Calculated properties

[PET-OMat-S+D3(BJ) (machine-learned potential)] C18H10F3NO6S4 (P-1): minimum optical phonon frequency ω_min at the Γ point (imaginary modes negative) = 32.93 cm-1
[DFT-PBEsol] tetragonal magnesium cadmium zinc sulfide MgCd2ZnS4 (P-42m), at the lattice parameters of MgCd2ZnSe4: bulk modulus B_0 = 33 GPa
[DFT-PBEsol] Sr2NiI (P21/m): formation energy per atom = -0.73 eV per atom
[CHGNet 0.3.0 (machine-learned potential)] monoclinic ordered Ge0.75Si0.25 (P21/m), biaxial ε_∥ = -2%, (001) plane: minimum optical phonon frequency ω_min at the Γ point (imaginary modes negative) = 42.74 cm-1
[DFT-HSE06] orthorhombic intermetallic CoNi4Pd3 (Cmmm): magnetization M = 0.87 μB/atom
[vdW-DF] 2H Cu3Al martensite (remark: doubtful: it includes the strain energy of another functional's geometry): formation energy per atom = -0.13 eV per atom [experimental value: Cu3Al (phase not stated): formation enthalpy = -16.8 kcal/mol (298 K)]
[DFT-r2SCAN] orthorhombic Hf7SiC2N2 (Pmm2): crystal density = 11.85 g/cm^3, average distance from each atom to its closest neighbor = 2.171 Å, lattice parameter a = 3.221 Å, lattice parameter b = 7.538 Å, unit-cell parameter c = 7.674 Å, ⟨d⟩ from the Si site to its 3 NNs = 2.254 Å
[DFT-PBEsol] rhombohedral intermetallic La4Pb3 (R-3) (remark: without LO-TO splitting): highest phonon wavenumber at q = 0 (without LO–TO splitting) = 117 cm-1
[DFT-r2SCAN] In2Al2P3Sb (Cm): effective mass of electrons = 0.17 m₀
[DFT-r2SCAN] orthorhombic intermetallic Zn2GaMg (Pmma): longest Mg bond length in the first coordination shell = 3.085 Å
[DFT-PBEsol] tetragonal Sr6CTeCl6 (P4/mmm): formation energy per atom = -1.75 eV per atom
[DFT-r2SCAN] Sn4Ge5Si5 (R3m), -2% biaxial strain in the (0001) plane: lattice parameter a = 4.059 Å, unit-cell parameter c = 71.62 Å, crystal density = 4.769 g/cm^3, average distance from each atom to its closest neighbor = 2.474 Å, shortest Ge nearest-neighbour distance = 2.394 Å, longest Ge bond length in the first coordination shell = 2.642 Å
[DFT-HSE06] tetragonal Li5PTe (P4/mmm): average volume per atom = 16.9 Å^3/atom
[DFT-r2SCAN] ZrTa3C4 (Pm-3m), on the lattice of Ta3MoC4: D(E) averaged from about 0.2 eV below to about 0.2 eV above E_F = 0.262 states/eV per atom
[DFT-PBEsol] orthorhombic trisodium phosphate (Na3PO4) (Pnma): calculated direct band gap = 3.874 eV
[DFT-HSE06] tetragonal indium vanadate (InVO4) (I41/a), shear strain of +4.5% between the [100] and [001] directions: calculated direct band gap = 3.360 eV, strain energy = 1.983 meV/atom, shear stress component = 1.294 GPa